Simulation summary

With PBE+D3, we obtain for the neutral Ga vacancy (V_Ga) in GaAlO3 [R32] (40 atoms per supercell, pure elements as reference) (remark: doubtful: it includes the strain energy of another functional's geometry) an E_f of 8.65 eV.